DFT results

We ran DFT-HSE06 on CeSbTe (Pnma) and found that its computed band gap is 0.00 eV.
We ran DFT-HSE06 on K4AuICl2 (P2/m) and found that its computed band gap is 3.64 eV.
When La3Ag2Al (P4/mmm) is calculated with DFT-r2SCAN, the computed band gap is 0.00 eV.
We ran DFT-HSE06 on Cr2Ti7O17 (P-1) and found that its computed band gap is 2.79 eV.
We ran DFT-HSE06 on FrPt2S3 (R-3m) and found that its computed band gap is 2.20 eV.
When PbEu(OH)2Br2 (Cm) is calculated with DFT-r2SCAN, the computed band gap is 0.11 eV.
We ran DFT-HSE06 on C28H26CuN4O6 (P-1) and found that its computed band gap is 4.06 eV.
When FeNbTe4 (Pmn2_1) is calculated with DFT-HSE06, the computed band gap is 0.00 eV.
When SrEuTcH6 (F-43m) is calculated with DFT-HSE06, the computed band gap is 1.18 eV.
We ran DFT-HSE06 on Cs3Mg2CdCl9 (P-3m1) and found that its computed band gap is 4.63 eV.
We ran DFT-HSE06 on KEu2CuS6 (Fddd) and found that its computed band gap is 0.45 eV.
When ZnP3 (Pmmn) is calculated with DFT-HSE06, the computed band gap is 0.00 eV.
When K2UO2(C2O4)(SO4)·3H2O (P-1) is calculated with DFT-HSE06, the computed band gap is 3.75 eV.
When BaCaBiAmO6 (P-1) is calculated with DFT-r2SCAN, the computed band gap is 1.02 eV.
When Pd2AuSb (Fm-3m) is calculated with DFT-HSE06, the computed band gap is 0.00 eV.
We ran DFT-HSE06 on Sc4AlN3 (P6_3/mmc) and found that its computed band gap is 0.00 eV.
When CsCuGaF6 (Imma) is calculated with DFT-HSE06, the computed band gap is 4.54 eV.
When Ag2CuF4 (C2/m) is calculated with DFT-HSE06, the computed band gap is 2.51 eV.
When C7H3AsF8N4S3 (P-1) is calculated with r²SCAN+rVV10, the computed band gap is 1.66 eV.
When MgPdPtIn (F-43m) is calculated with DFT-r2SCAN, the computed band gap is 0.00 eV.
We ran DFT-r2SCAN on YHfIr2 (P4/mmm) and found that its computed band gap is 0.00 eV.
We ran DFT-HSE06 on C12H16N6O6 (P21/c) and found that its computed band gap is 3.05 eV.
We ran DFT-HSE06 on Am3CmZr4O14 (R-3m) and found that its computed band gap is 3.12 eV.
We ran DFT-HSE06 on MgNiRuSi (F-43m) and found that its computed band gap is 0.00 eV.
We ran DFT-HSE06 on Ba4AsH5 (C2/m) and found that its computed band gap is 1.83 eV.
When ZrTi2CuN (P4/mmm) is calculated with DFT-r2SCAN, the computed band gap is 0.00 eV.
When Bi4V2O11 (P1) is calculated with DFT-r2SCAN, the computed band gap is 3.19 eV.
We ran DFT-r2SCAN on Pd8Bi2Te (C2/m) and found that its computed band gap is 0.00 eV.
We ran DFT-HSE06 on ZnS (P3m1) and found that its computed band gap is 3.38 eV. Experiment gives ZnS (phase not stated) a band gap of 3.68 eV (300 K, direct).
We ran DFT-HSE06 on Ca5Te4S (Immm) and found that its computed band gap is 2.22 eV.
We ran DFT-HSE06 on Tl3CrNp3Se8 (R-3m) and found that its computed band gap is 0.00 eV.
When La5RuAg4 (P4/mmm) is calculated with DFT-r2SCAN, the computed band gap is 0.00 eV.